Calculated properties

B-Ta2O5, (001) facet, film thickness 13.4 Å by r2SCAN meta-GGA → electron affinity 5.50 eV [experiment: Ta2O5 (phase not stated): electron affinity 3.3 eV]
Li2PdI6 (lithium palladium iodide), K-for-Li substitution in a sheet, sublattice concentration 1/8 by TM → electron affinity 5.32 eV